Computed values

compound	space group	case	functional	result
MgZrO3 (magnesium zirconium trioxide)	I4/mcm, No. 140	-	DFT-PBEsol	theoretical density 4.395 g/cm³; mean nearest-neighbor separation 2.107 Å; lattice parameter a 5.564 Å; lattice constant c 7.984 Å; ⟨dNN⟩ (Mg site, 8-fold coordination) 2.568 Å
Rb2LiTe3	Cmcm, No. 63	-	DFT-PBEsol	theoretical density 3.779 g/cm³; mean nearest-neighbor separation 3.116 Å; lattice parameter a 15.57 Å; lattice constant b 10.30 Å; lattice constant c 6.146 Å; ⟨dNN⟩ (Rb site, 6-fold coordination) 3.648 Å
ZrNb3Si4	Pm, No. 6	-	DFT-PBE	theoretical density 6.242 g/cm³; mean nearest-neighbor separation 2.537 Å; lattice parameter a 5.117 Å; lattice constant b 3.764 Å; lattice constant c 6.660 Å; conventional unit-cell parameter β 90.70 degrees
In3Al5N8	Pm, No. 6	-	DFT-PBEsol	theoretical density 5.027 g/cm³; mean nearest-neighbor separation 1.937 Å; lattice parameter a 5.677 Å; lattice constant b 3.255 Å; lattice constant c 10.57 Å; conventional unit-cell parameter β 90.03 degrees
GaAl2P3	Cc	-	DFT-PBEsol	theoretical density 2.946 g/cm³; mean nearest-neighbor separation 2.362 Å; lattice parameter a 6.688 Å; lattice constant b 11.58 Å; lattice constant c 6.687 Å; conventional unit-cell parameter β 109.5 degrees
ZrTiSe4	P21, No. 4	-	DFT-PBE	theoretical density 5.543 g/cm³; mean nearest-neighbor separation 2.587 Å; lattice parameter a 6.355 Å; lattice constant b 6.515 Å; lattice constant c 6.670 Å; conventional unit-cell parameter β 99.17 degrees
AuGaSeTe	P-3m1, No. 164	-	PBE+D3(BJ)	theoretical density 7.970 g/cm³; lattice parameter a 3.733 Å; lattice constant c 16.34 Å; ⟨dNN⟩ (Au site, 4-fold coordination) 2.741 Å
InGaS2	I4/mcm	started as I4/mcm	rev-vdW-DF2	theoretical density 4.468 g/cm³; mean nearest-neighbor separation 2.509 Å; lattice parameter a 7.757 Å; lattice constant c 6.144 Å; shortest Ga nearest-neighbor distance 2.321 Å
Ta2W2S5Se3	Pm	-	PBE+D3(BJ)	theoretical density 8.186 g/cm³; mean nearest-neighbor separation 2.455 Å; lattice parameter a 5.688 Å; lattice constant b 3.278 Å; lattice constant c 12.26 Å; conventional unit-cell parameter β 90.17 degrees
Ga4PAs3	P3m1	-	DFT-PBE	theoretical density 4.829 g/cm³; mean nearest-neighbor separation 2.447 Å; lattice parameter a 4.010 Å; lattice constant c 13.20 Å; ⟨dNN⟩ (Ga site, 4-fold coordination) 2.462 Å
Hg2PF	R3m, No. 160	-	DFT-PBE	theoretical density 7.512 g/cm³; mean nearest-neighbor separation 2.502 Å; lattice parameter a 4.294 Å; lattice constant c 18.74 Å; ⟨dNN⟩ (P site, 4-fold coordination) 2.491 Å
Mg4CBr4	I4/mmm, No. 139	-	DFT-PBE	theoretical density 3.906 g/cm³; mean nearest-neighbor separation 2.591 Å; lattice parameter a 4.789 Å; lattice constant c 15.90 Å; average distance from the Mg site to the atoms in its nearest-neighbour shell 2.362 Å